Computed values

| formula | space group | system | functional | remark | result |
|---|---|---|---|---|---|
| reaction of the silicon oxynitride model cluster Si(OH)$_3$-OSi(NH$_2$)$_3$ with HF in water to break the Si–O bond | - | 3 further explicit waters, etchant at 1 mol/L, associative path | ωB97M-V/SMD//B3LYP-D4 | this method missed its lab check; the change with temperature is unreliable | Gibbs energy barrier at 80 °C (largest rise from the reactants or any minimum reached first) 42.6 kJ/mol; log10 of the Eyring rate per bond in s⁻¹ (80 °C, 1 mol/L of etchant) 6.6 |
| amorphous In-Zn oxide (In:Zn = 1:2) | - | Zn atom (bonded to 3 O; to 4 O without the defect; 2.41 Å from the defect) at an O vacancy (charge 0; the missing O was bonded to 1 In and 3 Zn; nearest metals Zn at 1.7 Å, In at 2.4 Å, Zn at 2.4 Å, Zn at 2.7 Å and Zn at 3.0 Å) | HSE06 on r2SCAN geometries | such values missed their lab check; a learned potential made the glass | quadrupole coupling C_Q of ⁶⁷Zn 46.5 MHz |
| 4H-silicon carbide | P6$_3$mc | P$_\text{Si}$–Ti$_\text{Si}$ center, 4H polytype, charge 0, spin 1/2, on the quasi-cubic site of Si and the quasi-cubic site of Si, about C1 symmetry, nucleus: Si with 4 C at 1.87 to 1.90 Å, 3.03 Å from the atom with the most spin | HSE06 | the isotropic part lacks core polarization | principal ²⁹Si hyperfine value (smallest in size) -21.4 MHz; principal ²⁹Si hyperfine value (middle in size) -22.0 MHz; principal ²⁹Si hyperfine value (largest in size) -23.9 MHz |
| amorphous GeSe2 | - | one Kr atom | r2SCAN on r2SCAN+rVV10 geometries | not checked against measurements; a learned potential made the glass; in some cells counted from a lower form of the glass, or one of the path's saddles is unconfirmed, so the barrier may be too low | barrier to diffusion (highest point of the easiest path through the glass, relative to the lowest site, median over 5 cells) 1.09 eV |
| a-In-Ga-O (cation ratio In:Ga = 3:1) | - | O atom (bonded to 3 In; 2.91 Å from the defect) at interstitial H (charge -1; as H on metal; nearest metals In at 1.9 Å, In at 2.0 Å, Ga at 2.7 Å, In at 3.2 Å and In at 3.2 Å) | HSE06 on r2SCAN geometries | such values missed their lab check; a learned potential made the glass; usually not the lowest form at this charge; includes a lasting rearrangement of the glass | quadrupole coupling C_Q of ¹⁷O 4.82 MHz |
| C_1 on monolayer MoSe$_2$ | - | - | rev-vdW-DF2 | the same calculation in r2SCAN+rVV10 missed its lab check on barriers; the adatom is metastable, as it's lower once it enters or rearranges the surface; it may sink or react before it hops | hopping diffusion barrier in the easiest direction 2.127 eV |
| amorphous SiO$_2$ with 4.1 OH groups/nm² | - | I atom (in I2Si; bonded to Si; one of 2 alike) of the adsorbed product of the step O-H* + O-SiI3* → (O)2SiI2* + HI (earlier: SiI4 binds at O-H and loses I as HI), coverage 0.69 per nm² | r2SCAN ΔSCF on r2SCAN+rVV10 geometries | its lab check passed, but had no case like this; one small patch, and a learned potential made the glass; the surface is metastable, as it has a lower form; the product may have lower forms | core-level I 3d5/2 binding energy (from the vacuum level of the adsorbate-free surface, calibrated to one measured line) 626.24 eV |
| a-In-Ga-O (cation ratio In:Ga = 2:1) | - | O atom (neighbours Ga at 1.99 Å (which has 5 O), In at 2.15 Å (5 O), In at 2.22 Å (6 O), In at 2.23 Å (5 O); 2.49 Å from the defect) at an O vacancy holding one H (charge +1; as H on metal; the missing O was bonded to 4 In; nearest metals In at 2.0 Å, In at 2.2 Å, In at 2.3 Å, In at 2.6 Å and In at 3.6 Å) | r2SCAN ΔSCF | not checked against measurements; a learned potential made the glass; without the cell's charged background, about 0.2 eV higher per unit of positive charge | core-level O 1s binding-energy shift (relative to its element's mean in the defect-free film) 0.30 eV |
| a-Ga-Zn-O (cation ratio Ga:Zn = 2:1) | - | O atom (neighbours Ga at 1.83 Å (which has 4 O), Ga at 1.89 Å (4 O), Zn at 2.02 Å (4 O)), defect-free, quenched sample 1, 1 eV broadening, energy scale calibrated to ZnO's measured peak | LAK with a full core hole on r2SCAN geometries | not checked against measurements; a learned potential made the glass | peak cross-section of the O K-edge absorption (1st of 3 peaks) 1.25 Mb; peak cross-section of the O K-edge absorption (2nd of 3 peaks) 0.45 Mb; peak cross-section of the O K-edge absorption (3rd of 3 peaks) 0.49 Mb |
| the reaction Ru(chd)(CO)3* → Ru(chd)(CO)2* + CO* on Al-terminated RuAl(100) precovered with 22.3 Ru per nm² | - | 1.61 nm² cell, chd: 1,3-cyclohexadiene | RPBE//rev-vdW-DF2 | the barrier may be too high, as the path starts above the reactants' lowest state; the search may have missed a lower arrangement of the layer | energy of the transition state relative to the gas-phase reactant -2.21 eV |
| a-Ga-Zn-O (cation ratio Ga:Zn = 1:2) | - | Zn atom (neighbours O at 1.92, 1.92 and 2.05 Å; H at 1.63 Å; nearest metal Zn at 2.60 Å; 1.63 Å from the defect) at an O vacancy with one H 3.9 Å away (charge -1; as H on metal; the missing O was bonded to 4 Zn; the metals nearest to the vacant site are Zn at 1.6 Å, Zn at 1.8 Å, Zn at 1.9 Å, Zn at 2.1 Å and Zn at 2.9 Å) | r2SCAN ΔSCF | not checked against measurements; a learned potential made the glass; it may ionize in a larger cell; metals trap two of the electrons, and in HSE06 such forms are almost never as stable as charge +1; without the cell's charged background, about 0.2 eV higher per unit of positive charge | core-level Zn 2p binding-energy shift (relative to its element's mean in the defect-free film) -0.12 eV |
| vacancy-compensated Sc-doped Pca2₁ ZrO$_2$, Sc on 12.5% of cation sites and vacancies on 3.12% of O sites | - | (001) film at -2% biaxial strain, one quasi-random Zr28Sc4O62 cell, single domain, axis 1 the long one and 3 along the polarization as counted from fluorite | r2SCAN+rVV10 | the polar phase is strongly distorted | clamped-ion piezoelectric constant e33 0.52 C/m²; internal-strain part of the piezoelectric constant e33 1.54 C/m²; clamped-ion elastic constant C33 470 GPa |